Within GGA-PBE, RuNiAl2 [P4/mmm, No. 123] ((110) plane strained biaxially by +2%) is found to have a density of electronic states g(E) within roughly 0.2 eV on either side of the Fermi level of 0.358 states/eV per atom and an average Fermi velocity of 5.212 10⁵ m/s.
Within LDA, LaIr5 [P6/mmm] (on the lattice of LaCu5) is found to have a density of electronic states g(E) within roughly 0.2 eV on either side of the Fermi level of 1.093 states/eV per atom.
Within r²SCAN, LaFe2SbO6 [R32, No. 155] (remark: not the ground state) is found to have a density of electronic states g(E) within roughly 0.2 eV on either side of the Fermi level of 0.282 states/eV per atom, a near-EF spin polarization of -22.44 % and a highest spin moment of any atom of 4.007 Bohr magnetons.
MnFePtPd5 [Pmmm, No. 47] (lattice fixed to that of MnFePtNi5) was studied in LDA, where its density of electronic states g(E) within roughly 0.2 eV on either side of the Fermi level equals 0.733 states/eV per atom, its near-EF spin polarization equals 0.19 % and its highest spin moment of any atom equals 3.359 Bohr magnetons.
TiCo2PtSi4 [Pm] was studied in GGA-PBE, where its density of electronic states g(E) within roughly 0.2 eV on either side of the Fermi level equals 0.583 states/eV per atom.
Within r²SCAN, BaAl2SnO6 [P4/mmm, No. 123] is found to have a density of electronic states g(E) within roughly 0.2 eV on either side of the Fermi level of 0.132 states/eV per atom.
TaZrS4 [P2/m, No. 10] was studied in r2SCAN+D3(BJ), where its density of electronic states g(E) within roughly 0.2 eV on either side of the Fermi level equals 0.350 states/eV per atom.
Within r²SCAN, TiW2Ta2 [Cm, No. 8] (uniaxially strained by -3.6% along [001]) is found to have a density of electronic states g(E) within roughly 0.2 eV on either side of the Fermi level of 1.036 states/eV per atom.
Au3InGa2C3 [P-62m, No. 189] was studied in GGA-PBEsol (remark: doubtful), where its density of electronic states g(E) within roughly 0.2 eV on either side of the Fermi level equals 0.159 states/eV per atom.
Li3AgAuF5 [Imm2] was studied in PBE+D3(BJ) (remark: doubtful), where its density of electronic states g(E) within roughly 0.2 eV on either side of the Fermi level equals 0.194 states/eV per atom.
Within PW91, Ni4In3Al3 [P2/m, No. 10] (ε = +2.4% along [100], all other strain components zero) is found to have a density of electronic states g(E) within roughly 0.2 eV on either side of the Fermi level of 0.311 states/eV per atom.
Within vdW-DF, Si3C2Ge [I-4m2, No. 119] (uniaxially strained by +0.8% along [110]) is found to have a density of electronic states g(E) within roughly 0.2 eV on either side of the Fermi level of 0.195 states/eV per atom.